| compound | symmetry | case | theory | result |
|---|---|---|---|---|
| BaCd2Sb2 | P-3m1 | - | HSEsol | calculated E_g^dir 0.54 eV; mass density 6.40 g/cm^3; energy above the convex hull of competing phases -64 meV atom⁻¹ |
| CsV2S2F | P4/mmm | - | DFT (r2SCAN) | average volume per atom 21.2 A^3/atom |
| Cs2AgBr4 | Cmmm | no spin | HSEsol | ΔH_f -1.26 eV/atom |
| Cs2Tl3Zn2F9 | I4/mmm | - | r2SCAN+rVV10 | calculated bandgap energy 4.25 eV |
| NaFe4VO8 | C2/m | - | r2SCAN+U | average volume per atom 10.8 A^3/atom |
| Ba3CoO3I2 | P-6m2 | - | r2SCAN+U | mass density 5.25 g/cm^3; energy above the convex hull of competing phases 14 meV atom⁻¹ |
| CaO2 | Pnma | - | a fit to the RPA's screening (on r2SCAN's bands) | screening parameter 1.43 Å⁻¹ |
| Tc3Rh | Pmmn | - | DFT (r2SCAN) | mass density 11.76 g/cm^3; cohesive energy E_c 6.21 eV/atom; density of states at the Fermi level 0.844 per eV per atom |